Calculated properties

[r2SCAN+rVV10] Ir_2 cluster on α-cristobalite SiO₂(101) with 4.9 Si-CH₃ groups per nm², lowest in energy among the heaped or upright isomers: shortest Ir-Ir distance within the cluster = 2.21 Å, shortest distance to a surface O atom = 2.23 Å, net Bader charge on the cluster = -0.03 e, net Hirshfeld spin moment on the cluster = 3.9 μB, adhesion energy against the free cluster frozen in this shape (positive if bound) = 1.15 eV
[r2SCAN+rVV10] Ir_5/NH-TiN(111) (full NH layer on the next N sites), lowest in energy among the heaped or upright isomers (remark: an idealized termination): shortest Ir-Ir distance within the cluster = 2.34 Å, shortest distance to a surface N atom = 2.09 Å, net Bader charge on the cluster = -0.09 e, net Hirshfeld spin moment on the cluster = 4.7 μB, adhesion energy against the free cluster frozen in this shape (positive if bound) = 4.57 eV
[r2SCAN+rVV10] 4-atom Ir cluster on the hydroxylated α-Al₂O₃(0001) surface (bridging OH density 15.3 nm⁻²), energetically preferred flat adsorption geometry (remark: the flat form isn't level): shortest Ir-Ir distance within the cluster = 2.36 Å, shortest distance to a surface O atom = 2.11 Å, net Bader charge on the cluster = -0.12 e, net Hirshfeld spin moment on the cluster = 3.9 μB, adhesion energy against the free cluster frozen in this shape (positive if bound) = 3.17 eV